DFT results

Q: What does r2SCAN+rVV10 give for a shorted MIM capacitor with a wurtzite Al0.67Sc0.33N(0001) dielectric and Mo(110) electrodes (8 cation planes thick, ordered alloy with zigzag chains of the rarer cation, bcc Mo strained to fit the film, abrupt single-domain model, polarized from bottom to top, with one N moved from the film's outermost layer into the electrode at the bottom interface, one per 83 Å², neutral cell, planes counted from the interface that the polarization points away from) (remark: not checked against measurements)?
A: The out-of-plane polar cation-anion offset in cation plane 1 is 0.50 Å, the out-of-plane polar cation-anion offset in cation plane 2 is 0.51 Å, the out-of-plane polar cation-anion offset in cation plane 3 is 0.51 Å, the out-of-plane polar cation-anion offset in cation plane 4 is 0.52 Å, the out-of-plane polar cation-anion offset in cation plane 5 is 0.52 Å and the out-of-plane polar cation-anion offset in cation plane 6 is 0.52 Å.